* α-cristobalite SiO2(101) with 4.9 single silanols per nm², band of the rock of CH2 bonded to two C (mixed with the rock of CH3 bonded to C; one mode per cell) at the reacting site before the step O-Ru(EtCp)* + N2H4 → O-Ru(NHNH2)* + EtCpH (earlier: Ru(EtCp)(dmpd) binds at O-H and loses dmpd as Hdmpd; dmpd = 2,4-dimethylpentadienyl), 1.6 nm² cell: r2SCAN+rVV10 (remark: not checked against measurements) infrared band strength per cell for out-of-plane polarisation 2.0 km/mol
* otherwise H-terminated Si(110), band of the symmetric Si-H stretch of SiH3 bonded to Si (one mode per cell) at the reacting site before the step SiH3* → SiH* + H2(g) (at two bonded surface atoms (Si-SiH3 and Si-H)), cell area 1.3 nm²: r2SCAN+rVV10 (remark: not checked against measurements) infrared band strength per cell for out-of-plane polarisation 28 km/mol